α-cristobalite SiO2(101) terminated by 4.9 non-geminal single silanol groups per nm², reaction O-AlEt2* → O-AlHEt* + CH2=CH2 (β-hydride elimination; following O-H* + AlEt3 → O-AlEt2* + C2H6; the grafted Al is bonded to one O and one OH of the surface), 1.63 nm² surface cell by HSE06-D3(BJ)//r2SCAN+rVV10 (remark: not checked against measurements) → energy change of reaction, final state = separated products 1.71 eV, reaction energy to separated products at the most favorable site found 1.46 eV, energy of reaction to the adsorbed products (desorption not included) 1.48 eV, E_des of the gaseous product 0.23 eV
formation of adsorbed HI from ScI* and H*, leaving Sc*, on Al/Sc-terminated Al3Sc(111) by optB88-vdW//rev-vdW-DF2 (remark: this method puts whole depositions too far uphill) → energy of reaction with all species adsorbed separately 2.73 eV
the reaction Rh(acac)2* + O* → Rh(acac)* + CH3C(O)2CHC(CH3)O* on Rh(211), acac: acetylacetonate by r2SCAN+rVV10//rev-vdW-DF2 (remark: this method puts whole depositions too far uphill; the slab's lower magnetic state isn't used) → energy of reaction with all species adsorbed separately 0.23 eV
reaction MoCp2Cl2* → Mo(cyclo[CCHCHCHCH])CpCl2* + H* on Mo(110) by RPBE//rev-vdW-DF2 (remark: this method puts whole depositions too far uphill) → energy of reaction with all species adsorbed separately -3.12 eV
Si(100)-2×1 with the dangling bond of every dimer atom saturated by one H, etch step (*Si)2(*SiH)SiF + HF(g) + H2O(g) → (*Si)2SiF2 + *SiH2 + H2O(g) (HF breaking the Si-Si dimer bond, with H2O as the proton's relay; doped with As; As in place of a subsurface Si, two bonds from the site), 1.18 nm² surface cell by r2SCAN+rVV10 (remark: not checked against measurements; a state is metallic, and so sensitive to the k-mesh; for very heavy doping, and the dopant's effect is uncertain by about 0.1 eV) → net energy change from isolated reactants to isolated products -1.46 eV, relative energy of the adsorbed product state (separated reactants = 0) -1.69 eV, desorption energy of the gas-phase product 0.23 eV
scission of IrH(PF3)4* into Ir(PF3)4* and H* on the (011) face of IrSi terminated by Si (axes b < a < c) by optB88-vdW//rev-vdW-DF2 (remark: this method puts whole depositions too far uphill) → energy of reaction with all species adsorbed separately -0.31 eV
CHCHO(ads) → C2H2(ads) + O(ads) on the Ru(0001) surface by RPBE//rev-vdW-DF2 (remark: not checked against measurements) → energy of reaction with all species adsorbed separately -0.88 eV
reaction Al(dmap)Cl2* → AlCl2* + dmap* on Al-terminated θ-CuAl2(001), dmap: 1-dimethylamino-2-propoxide by r2SCAN+rVV10//rev-vdW-DF2 (remark: this method puts whole depositions too far uphill) → energy of reaction with all species adsorbed separately 0.17 eV